Calculated properties

compound  space group  functional  remark  mixing energy relative to LiAg<sub>3</sub>ZrSe<sub>4</sub> and LiCu<sub>3</sub>ZrSe<sub>4</sub> in the P-43m structure [meV/atom]
LiCuAg2ZrSe4  P-42m  r²SCAN  doubtful: the cell and its end members may not have kept one structure  -13.23